Computed values

compound  system  functional  nearest-neighbor distance from the molecule's Hf to surface Mo [angstrom]  nearest-neighbor distance from the molecule's O to surface Mo [angstrom]  adsorption-induced elongation of the molecule's longest-stretched Hf-O bond [%]  net Bader charge of the adsorbed molecule [e]
bare Mo(110)  tetrakis(tert-butoxo)hafnium adsorbed, 1.54 nm² cell  r2SCAN+rVV10  2.77  2.14  13  -0.78